DFT results

| compound | space group | case | experiment | method | remark | computed electronic band gap [eV] |
|---|---|---|---|---|---|---|
| orthorhombic BaCu | Cmcm, No. 63 | on the lattice of BaZn | - | LDA | - | 0.00 |
| rhombohedral Al$_5$PBi$_2$Sb$_2$ | R3m, No. 160 | - | - | GAM | - | 0.00 |
| tetragonal BaScSn | P4/nmm, No. 129 | - | - | LDA | - | 0.00 |
| cubic Ga$_3$AlN$_4$ | P$\bar{4}$3m, No. 215 | +1.6% uniaxial strain along [001], other dimensions held | Al0.25Ga0.75N (alloy): optical gap 4.2 eV (film, nanostructure, 10 K, approximate absorption edge, waveguide layer in GaN quantum dot heterostructure, photoluminescence excitation) | HSE | - | 3.49 |
| tetragonal YGaO$_2$S | P4mm, No. 99 | - | - | QSGW | - | 4.69 |
| tetragonal YFe$_2$GeSi | I4mm, No. 107 | +1.5% biaxial strain in the (001) plane | - | HSE | doubtful: it relaxed to a cell whose proportions differ from the given one's by over 8% | 0.00 |
| NbAuLi | Cmme | at 12 GPa | - | SG4 | - | 0.00 |
| rhombohedral SnZrCl$_6$ | R$\bar{3}$, No. 148 | +1.6% uniaxial strain along [0001] | - | DD-r2SCANH | - | 4.11 |
| orthorhombic Mg$_2$OS | Pmmn, No. 59 | at 2 GPa | - | vdW-DF2 | - | 3.11 |
| rhombohedral In$_4$AlSb$_5$ | R3m, No. 160 | - | - | GW (G₀W₀@r2SCAN) | - | 0.66 |
| rhombohedral GaAl$_2$BP$_4$ | R3m, No. 160 | +2.4% biaxial strain in the (0001) plane | - | HSE | - | 1.56 |
| monoclinic IO$_2$F | Cc, No. 9 | +3% biaxial strain in the (010) plane, other dimensions held | - | rVV10 | - | 2.49 |
| rhombohedral Na$_2$RuBr$_6$ | R$\bar{3}$, No. 148 | - | - | r²SCAN | - | 0.00 |
| La2Ag3In | Cm | - | - | HSE | - | 0.00 |
| WHfNbO6 | P1 | - | - | HSE | doubtful | 0.00 |
| La2Sr2S3OCl2 | Pm | - | - | HSE | - | 4.03 |